Simulation summary

When MgZnO2 (Pmc21) with Si on 6.25% of the Mg sites (1.3×10²¹ cm⁻³) (ordered alloy, periodic array of neutral dopants, at the undoped r2SCAN lattice, no spin-orbit coupling) is calculated with HSE06 on r²SCAN geometries (remark: this method missed its lab check), the optical mass for E ∥ a in the rigid-band model of the undoped crystal at matched electron density is 0.567 m_0, the b-axis optical effective mass of the pure host with the Fermi level rigidly shifted to give the same electron density is 0.584 m_0 and the free-carrier optical mass for light polarised along c (rigid-band host, equal electron concentration) is 0.574 m_0.

When In-doped MgZnO$_2$ (Pmc2₁) with 3.12% of the Mg sites replaced by In (6.6×10²⁰ cm⁻³) (ordered alloy, periodic array of neutral dopants, at the undoped r2SCAN lattice, no spin-orbit coupling) is calculated with LAK on r²SCAN geometries (remark: the same calculation in HSE06 missed its lab check), the optical mass for E ∥ a in the rigid-band model of the undoped crystal at matched electron density is 0.432 m_0, the b-axis optical effective mass of the pure host with the Fermi level rigidly shifted to give the same electron density is 0.449 m_0 and the free-carrier optical mass for light polarised along c (rigid-band host, equal electron concentration) is 0.442 m_0.